HfSc3Mg2 [P4/mmm, tetragonal], In dopant on a Mg site, 1 out of 8; MACE-MPA-0 (machine-learned potential); substitution energy -1.02 eV
Cu3FeHf4 [Pmmm, orthorhombic], Pd dopant on a Cu site (next to 4 Cu, 2 Fe and 8 Hf), 1 out of 12; r²SCAN+SOC (remark: doubtful: it includes the strain energy of another functional's geometry); substitution energy -1.05 eV